formula	space group	system	functional	remark	result
monoclinic RbKCuAs	P2_1/m, #11	Ca_Rb center, substitution level 1/8	r²SCAN+SOC	doubtful: it includes the strain energy of another functional's geometry	ΔE_sub 0.6 eV
tetragonal PtCu	I4_1/amd, #141	V_Cu^{×} center, 32-atom supercell, Pt-rich conditions	r²SCAN+D3(BJ)-ATM	-	defect formation enthalpy ΔHf 1.2 eV
(11-20) trigonal ordered Mg0.5Cd0.25Hg0.25Te surface	P3m1, #156	film 4.6 angstroms in thickness	HISS	-	conduction band minimum below the vacuum level 3.0 eV
Cd3Hg3S5Se	P1	Ga substituting for Hg (site 1 of 3), 1 in 9	r2SCAN meta-GGA	-	ΔE_sub -0.8 eV